Computed values

- monoclinic CaInAlCl₂F₄ [#5]: LDA hole eff. mass (directional harmonic avg.) 0.888 m₀, energy of mixing ΔE_mix (reference states: CaInAlF₆ and CaInAlCl₆, both in space group P312) -27.26 meV per atom
- Sc3HfNb2P6 [C2/m]: PET-OMAD-S (machine-learned potential) lowest optical phonon frequency at Γ (imaginary shown as negative) 47.34 cm-1
- orthorhombic Ba₂Hg₃Ga [#25]: r²SCAN isotropic shear modulus μ (Hill approximation) 11.62 GPa, E_Hill 30.95 GPa, isotropic Poisson ratio (VRH) 0.332, speed of sound (longitudinal, polycrystalline) 2.344 km/s, transverse elastic wave velocity in the polycrystal 1.177 km/s, Debye temperature derived from elastic moduli 124.8 K
- tetragonal Ta₃Te₂ [#139]: vdW-DF3-opt2 mean atomic volume 22.3 Å3/atom
- CaOsRuO6 [P312]: LDA maximum local spin moment 0.001 Bohr magnetons
- orthorhombic TiNbGe [#25]: rSCAN (remark: doubtful: it includes the strain energy of another functional's geometry) heat of formation -0.59 eV per atom
- Hf2N2S [P-3m1], at 2 GPa: PBEsol on HSE06 bands+SOC isotropically averaged electron mobility μe at room temperature 160.3 cm2/V·s, mobility of electrons within the basal plane at room temperature 187.6 cm2/V·s, μe along c at room temperature 105.8 cm2/V·s, hole mobility μh at room temperature (averaged over directions) 174.0 cm2/V·s, μh (⊥ c, 300 K) 151.7 cm2/V·s, c-axis hole mobility at room temperature 218.5 cm2/V·s
- cubic Be₃HgTe₄ [#215]: WC theoretical electronic band gap 1.03 eV
- geikielite (MgTiO₃), under biaxial strain of +2% in the (11-20) plane: r²SCAN lowest optical phonon frequency at Γ (imaginary shown as negative) 213.7 cm-1, ε∞ (isotropic average) 4.363, long-wavelength refractive index n∞ averaged over polarisation directions 2.089 [expt.: unstrained MgTiO3 (geikielite (hexagonal), R-3): refractive index = 2.19 (mean index)]
- orthorhombic Ta₆MoW₃ [#38]: HISS theoretical electronic band gap 0.00 eV
- orthorhombic Mn₃FeCo₂Ni₂ [#21]: GGA-PBEsol (remark: doubtful) incompressibility 194 GPa
- Ca4TeSeF4 [Cmmm]: HSE mean atomic volume 18.7 Å3/atom
- tetragonal SrCuPtGa₂ [#119]: optPBE-vdW mean density of states in a window of roughly ±0.2 eV centred on EF 0.491 states/eV per atom
- CoGa2Se4 [I-42m], -1.5% biaxial strain in the (001) plane: GGA-PBEsol mean atomic volume 22.4 Å3/atom
- RbKCaH4 [I4mm]: AFQMC crystal binding energy relative to isolated atoms 2.247 eV per atom
- orthorhombic MoNi₂ [#63]: HSE lowest optical phonon frequency at Γ (imaginary shown as negative) 99.36 cm-1